Task: estimate the HSE result for the Si interstitial in zinc-blende GaP (in the lowest form on its migration path) (remark: a rival form or path lies close; not checked against measurements).
Answer: lowest principal value of the force dipole tensor at defect charge q = 0 (positive when it dilates the crystal) 5.8 eV, median of the three elastic dipole tensor eigenvalues for the defect with charge 0 (positive when the crystal tends to expand) 11.5 eV and maximum eigenvalue of the elastic dipole tensor P_ij for q = 0 (positive = expansive) 22.3 eV

Task: estimate the HSE06 on r2SCAN+rVV10 geometries result for a free-standing Hf₀.₅Zr₀.₅O₂ slab (parent phase: polar orthorhombic Pca21, orientation: (011), cation layers: 8) (polar axis c, Hf and Zr in alternate planes, with 1 × (O replaced by NH) on each face per 37 Å² cell, faces named by its polarization as cut) (remark: not checked against measurements).
Answer: E(parent bulk) − E(monoclinic P21/c bulk) 66.5 meV per cation

Task: estimate the DFT-LDA result for SrTiO₃ (perovskite, 4 f.u. cell, 1 Zr in place of Ti) ((111) film at +2% biaxial strain, space group P1, pseudocubic axes a ≤ b ≤ c, single domain at 0 K and fixed strain) (remark: the same calculation in r2SCAN+rVV10 missed its lab check; for one orientation of the dopants; the cell is polar, so this may be a frozen ferroelectric's response; omits the quantum motion that keeps real SrTiO3 non-polar).
Answer: ⟨ε_s⟩ 84.5, out-of-plane static dielectric constant 99.7, static ε_r (E ∥ a) 105, static dielectric constant along b 99.2 and total (ionic + electronic) dielectric constant in the c direction 48.9

Q: What does r2SCAN+rVV10 give for trichloro(cyclopentadienyl)hafnium adsorbed on a full inhibitor layer of acetylacetone (enol) (bound by Hacac → C5H7O2* + ½ H2; 2.7 per nm²), less one molecule per cell, on W (110), bare (1.48 nm² cell)?
A: The shortest Cl–W distance between the molecule and the surface (Cl in the molecule, W in the surface) is 2.50 Å, the shortest Hf–W distance between the molecule and the surface (Hf in the molecule, W in the surface) is 2.90 Å, the elevation of the precursor's Hf above the highest non-hydrogen atom of the undisturbed layer is -0.9 Å and the q_Bader of the adsorbed molecule is -0.71 e.